Simulation summary

## RuMoNbTi [No. 216]
DFT (r2SCAN) results
elastic-constant Debye temperature TD: 431.0 K

## Al3BN2P2 [No. 115]
DFT (PBEsol) results
elastic-constant Debye temperature TD: 793.1 K

## Pb2NH [No. 166]
vdW-DF2 results
elastic-constant Debye temperature TD: 183.3 K

## α-germanium telluride [No. 160], biaxial ε∥ = -2%, (0001) plane
DFT (PBEsol) results
elastic-constant Debye temperature TD: 263.3 K
expt.: unstrained GeTe (R3m): Debye temperature = 166 K (calorimetric, from liquid-helium-range heat capacity)

## WTaN [No. 156]
DFT (r2SCAN) results
elastic-constant Debye temperature TD: 310.2 K

## HfTiCAs [No. 123]
DFT (PBEsol) results
elastic-constant Debye temperature TD: 465.2 K

## KO3Br [R3m]
DFT (PBEsol) results
elastic-constant Debye temperature TD: 270.1 K

## marcasite-type osmium diphosphide
DFT (LDA) results
elastic-constant Debye temperature TD: 564.0 K

## SrGaGeH [P3m1]
DFT (PBEsol) results
elastic-constant Debye temperature TD: 355.8 K

## TiSi2C3 [No. 119]
DFT (PBEsol) results
elastic-constant Debye temperature TD: 724.2 K

## GaBAs2 [No. 160], biaxial ε∥ = -1.5%, (0001) plane
DFT (PBEsol) results
elastic-constant Debye temperature TD: 431.5 K

## Al2GaScN4 [No. 160]
DFT (PBEsol) results
elastic-constant Debye temperature TD: 880.4 K